## bare (110) face of tungsten, reaction HfCp(NMe2)3 → C11H22HfN3* + H* (by C-H scission; HfCp(NMe2)3 = (cyclopentadienyl)tris(dimethylamido)hafnium) at a full inhibitor layer of ethanethiol (bound by EtSH → C2H5S* + ½ H2; 6.1 per nm²), less one molecule per cell,, 1.48 nm² periodic slab model
r2SCAN+rVV10 results
partial charge of the reacting W atom at the transition state from Bader analysis: 0.21 e
partial charge of the reacting C atom at the transition state from Bader analysis: 0.36 e
partial charge of the reacting H atom at the transition state from Bader analysis: -0.29 e